Calculated properties

Within rev-vdW-DF2, N$_2$/RhSi(011) (MnP-type, Si-terminated, axes b < a < c) is found to have a r(N–N) within the adsorbate of 1.10 angstrom.